Computed values

(100)-oriented CaBa2B2O6 surface (space group C2/m), film thickness 12.6 Å / HSE06@PBE / theoretical smallest direct gap: 4.463 eV
(11-20)-oriented In2PAs surface (space group R3m), film thickness 4.3 Å / PBEsol+D3(BJ) / theoretical smallest direct gap: 1.676 eV